Calculations on Ba3Cr2S6 [I4/mmm] with hybrid DFT (HSE06) yield a heat of formation of -1.7 eV atom⁻¹.
With DFT (r2SCAN), we obtain for hexagonal LiAuSn intermetallic [P63/mmc, No. 194] a heat of formation of -0.4 eV atom⁻¹.
With DFT (r2SCAN), we obtain for tetragonal Ca5STe4 [I-4m2, No. 119] a heat of formation of -1.8 eV atom⁻¹.
With hybrid DFT (HSE06), we obtain for orthorhombic Hf2SSeTe2 [Imm2, No. 44] a heat of formation of -1.1 eV atom⁻¹.
Calculations on tetragonal TaPt2 intermetallic [I4/mmm, No. 139] with GAM yield a heat of formation of -0.6 eV atom⁻¹.
Calculations on orthorhombic TiGeO4 [Cmmm, No. 65] with rSCAN yield a heat of formation of -2.6 eV atom⁻¹.
Calculations on β-V2N [P-31m] with DFT (r2SCAN) yield a heat of formation of -1.1 eV atom⁻¹. Experimentally, it has a formation enthalpy of -264.5 kJ/mol (298 K).
Calculations on CoPdP [P4/nmm] with r²SCAN+rVV10 yield a heat of formation of -0.6 eV atom⁻¹.
Calculations on orthorhombic La2In3Ge (lanthanum indium germanide) [Pmm2, No. 25] with r²SCAN+SOC yield a heat of formation of -0.7 eV atom⁻¹.
With hybrid DFT (HSE06), we obtain for tetragonal W2RuNi intermetallic [I4/mmm, No. 139] a heat of formation of 0.1 eV atom⁻¹.
Calculations on La2ZnCu3 [Pmm2] with hybrid DFT (HSE06) (remark: doubtful: it includes the strain energy of another functional's geometry) yield a heat of formation of -0.2 eV atom⁻¹.
Calculations on tetragonal Sc2NbZn intermetallic [P4/mmm, No. 123] with MACE-MPA-0 (machine-learned potential) yield a heat of formation of -0.1 eV atom⁻¹.
With BLYP+D3(BJ), we obtain for Sr2GeSiN4 [I-4] (remark: doubtful: it includes the strain energy of another functional's geometry) a heat of formation of -1.3 eV atom⁻¹.
With DFT (PBEsol), we obtain for monoclinic AuGaSe2 (gold gallium selenide) [C2, No. 5] a heat of formation of -0.3 eV atom⁻¹.
With DFT (PBEsol), we obtain for Nb2TaVC4 [R-3m] a heat of formation of -0.6 eV atom⁻¹.
With DFT (LDA), we obtain for cubic CaIn3 intermetallic [Pm-3m, No. 221] a heat of formation of -0.4 eV atom⁻¹.